Simulation summary

As<sub>2</sub>S [#15] / HSE06 / calculated E<sub>g</sub> (direct) 1.78 eV
CuZnAlS<sub>3</sub> [#20] / r2SCAN / calculated E<sub>g</sub> (direct) 2.14 eV
NaBH4 [P42/nmc] / HSE06 / calculated E<sub>g</sub> (direct) 7.67 eV
RbClF<sub>2</sub> [#140] / HSE06 / calculated E<sub>g</sub> (direct) 5.24 eV